IrNiCuAl, (110) surface slab, approximately 8 Å thick, with Co on the outermost Al sites; HSE06 (remark: doubtful); work function: 4.60 eV
ordered In0.875Al0.125P (Fmm2, No. 42); PET-OMat-S+D3(BJ) (machine-learned potential); bulk modulus: 68 GPa
PdPtGe (P6_3mc, No. 186); PBEsol; density of states within about 0.2 eV of the Fermi level: 0.343 states/eV per atom; shear modulus (Hill average): 55.05 GPa; Young's modulus (Hill average): 149.3 GPa; elastic constant C11: 283.7 GPa; elastic constant C12: 172.1 GPa; elastic constant C13: 143.5 GPa
LaIrAl, (010) surface slab, thickness ≈ 8 Å, indices referred to the ordered cell, Ga substituted for the outermost Al; PBEsol; mean distance to the nearest neighbour: 2.643 Å; height between the outermost atoms: 6.477 Å; distance from a replaced site to the nearest atom of the rest of the film: 2.563 Å
VPO5 (P4/nmm, No. 129); r2SCAN; energy of formation: -2.47 eV/atom; vs experimental value: VPO5 (phase not stated): formation enthalpy -1658.5 kJ/mol, or -2.4556 eV/atom (298 K)
YCo4Ni8 (C2/m), neutral Ni vacancy (14-fold site), 26-atom cell, from the pure elements; PET-OMat-S (machine-learned potential); defect formation energy: 1.52 eV
ZrCo2P2 (P-3m1), (11-20) surface, 5.4 Å film; HSE06; density of states within about 0.2 eV of the Fermi level: 0.533 states/eV per atom
InAl2N2As (Cm, No. 8), neutral N-on-As antisite (next to 3 Al and 1 In), 36-site supercell; LDA; density of states within about 0.4 eV of the Fermi level: 0.060 states/eV per atom
orthorhombic LaYbO3 (100) (Pnma, No. 62), 6.0-Å-thick slab; MACE-MPA-0 (machine-learned potential); surface energy: 0.64 J/m2
CaCuW2O8 (P-1, No. 2), P atom occupying an O lattice site (site 4 of 4), sublattice concentration 1/32; r2SCANh (remark: doubtful); calculated widest gap near the Fermi level: 1.435 eV
Cs2MnBr6, (111) surface slab, thickness: approx. 12 Å, indexing: ordered cell; LDA; largest spin moment on one atom: 2.848 μB
Ca2Au4AgGa3 (P-4m2, No. 115), neutral Ga vacancy defect (8-fold site), 30-atom supercell, referenced to the pure elements; PET-OMAD-S (machine-learned potential); defect formation energy: 1.38 eV
Cd6Se5Te (P31m, No. 157); bond-order (force field); lowest optical phonon at the zone centre (negative if imaginary): 40.08 cm⁻¹
Ni6SiS2 (I4mm), Al substituting for Si, 1 in 4; PBEsol; substitution energy: -0.01 eV
RaCoO6At (11-20) (P312, No. 149), 10.4-Å-thick slab; r2SCAN; calculated smallest direct gap: 0.422 eV
Ca2CdO3 (P-3m1, No. 164); HSEsol; calculated smallest direct gap: 4.033 eV